Computed values

formula, symmetry, functional, volume [Å3/atom]
BaTaN2 (barium tantalum nitride), "P4/nmm, tetragonal", r2SCAN meta-GGA, 17.2
Sr3Ag2O4Cl2, "I4/mmm, tetragonal", optB86b-vdW, 17.4
CaZr3P4, R-3m, r2SCAN meta-GGA, 19.8
Li2CoAl3 intermetallic, "P-3m1, trigonal", r2SCAN meta-GGA, 12.8